Computed values

* amorphous HfO₂ surface with an OH density of 6.7 nm⁻², reaction [C3H4F3S]* + Hf(NMe2)4 → NMe2* + [C3H4F3S]Hf(NMe2)3 (Hf(NMe2)4 = tetrakis(dimethylamido)hafnium) at a full inhibitor layer of CF3C2H4SH (bound by CF3C2H4SH + OH* → C3H4SF3* + H2O; 3.3 per nm²), slab cell with a surface area of 1.19 nm²: HSE06-D3(BJ)//r2SCAN+rVV10 (remark: not checked against measurements; one patch of a glass that a learned potential made) reaction energy (from the separated reactants to the adsorbed products) -0.67 eV, reaction energy (from the separated reactants to the separated products) 0.19 eV
* bare TiN(100), reaction [C4H11O3Si]* + Mo(CO)6 → [C4H11O3Si]Mo(CO)5* + CO at a full inhibitor layer of butyltrihydroxysilane (bound by Si(nBu)(OH)3 → SiC4H11O3* + ½ H2; 5.6 per nm²), 1.78 nm² cell: r2SCAN+rVV10 (remark: not checked against measurements; from a constrained structure, not a true saddle) transition-state energy (relative to the separated reactants) 6.13 eV, activation barrier (from the adsorbed state) 6.45 eV